cubic pyrochlore Ge$_{2}$O$_{7}$Sc$_{2}$ by r2SCAN => density ρ 5.20 g/cm^3, formation energy ΔE$_{cp}$ relative to the most competing phases -8 meV per atom, cohesive energy 6.02 eV per atom
AlAs$_{12}$In$_{14}$Sb$_{3}$ (I$\bar{4}$) by HSE06 => calculated E$_{gap}$ 0.45 eV